Calculated properties

formula & symmetry & case & functional & remark & result & experiment \\
\hline
CuGaSnSe₄ & Imma & in the CuAlSnSe₄ lattice & HSE06 hybrid DFT & - & theoretical band gap 0.7 eV & unstrained CuGaSnSe4 (tetragonal): band gap = 1.42 eV \\
V2MoSe6 & P-6m2 & +2% uniaxial strain along [11-20] & SOGGA & - & largest on-site spin moment 0.834 μ_B & - \\
Zn₂LaBiO₆ & R-3 & shear strain of +1.8% between the [11-20] and [1-100] directions & vdW-DF-C09 & - & theoretical minimum direct energy gap 1.812 eV & - \\
SrPd₄O₈ & R-3m & under biaxial strain of +3% in the (0001) plane & DFT-LDA & - & theoretical band gap 0.0 eV & - \\
HgMg₇S₆Se₂ & P3m1 & - & PBEsol+U & - & volume per atom 24 Å^3/atom & - \\
O1-nickel(IV) oxide & - & uniaxial strain ∥ [1-100]: -1.6% & r2SCAN+rVV10 & doubtful & average electron effective mass 0.76 m_0 & - \\
Ni₃CoInBi & P-6m2 & - & GGA-PBEsol & - & theoretical band gap 0.0 eV & - \\
MgBe₃S₃Se & Pmm2 & in the CdBe₃S₃Se lattice & r2SCAN meta-GGA & - & Debye characteristic temperature from elastic data 517.3 K & - \\
wurtzite zinc monoselenide & P6₃mc & - & HSE06 hybrid DFT & - & a-axis length 4.026 Å; cell length c 6.605 Å; density ρ 5.170 g/cm³; mean nearest-neighbour distance 2.468 Å; minimum first-shell coordination distance d_min of Se 2.468 Å; longest Se bond length in the first coordination shell 2.473 Å & a = 4, c = 6.54 Å (hexagonal), density = 5.26 g/cm³ (wurtzite, 300 K) \\
Zr₂CrMnFe₂ & Cmcm & - & GGA-PBEsol & - & DOS within ~0.4 eV of E_F 1.162 states/eV per atom; spin polarization near the Fermi level -4.01 %; G_H 62.11 GPa; VRH Young's modulus 167.0 GPa; largest on-site spin moment 1.363 μ_B; ν_VRH 0.344 & - \\
Sr₃MoO₆ & C2/m & 20 GPa & r2SCAN meta-GGA & - & volume per atom 13 Å^3/atom & - \\
chalcopyrite cadmium germanium diarsenide & - & 2 GPa & LAK & - & volume per atom 26 Å^3/atom & - \\
NiV₂Si₂ & P4/mbm & - & r2SCAN meta-GGA & doubtful: two programs disagree under PBEsol & extinction coefficient at 589 nm 3.102 & - \\
Pb₄Cd₂O₄BrCl₃ & P1 & under biaxial strain of +1.5% in the (010) plane & r2SCAN+rVV10+SOC & - & m_h* (harmonic average over directions) 1.422 m_0 & - \\
Ti₄Mo₃ & I4/mmm & in the V₄Mo₃ lattice & GGA-PBEsol & - & DOS within ~0.2 eV of E_F 1.362 states/eV per atom & - \\
Co₄Fe₃Ni & P-4m2 & - & GGA-PBEsol & - & density ρ 8.938 g/cm³; mean nearest-neighbour distance 2.441 Å; a-axis length 3.452 Å; cell length c 7.200 Å; mean distance d_avg of the 12 nearest atoms from the Co site 2.477 Å & - \\